According to DFT (r2SCAN), an O atom (bonded to 3 In and 1 Zn; 3.40 Å from the defect) at interstitial H (charge -1; as a hydroxyl; nearest metals In at 2.5 Å, Ga at 2.6 Å, Ga at 2.7 Å, In at 2.8 Å and Ga at 2.9 Å) in amorphous InGaZnO4 (remark: not checked against measurements; a learned potential made the glass; metals trap two of the electrons, and in HSE06 such forms are almost never as stable as charge +1; without the cell's charged background, about 0.2 eV higher per unit of positive charge; with the core hole its sign may differ) has an O 1s XPS binding energy shift (initial-state approximation) referenced to the mean of all O sites in the defect-free film of 0.48 eV and an initial-state ΔBE(O 1s) vs. the same atom without the defect of 0.29 eV.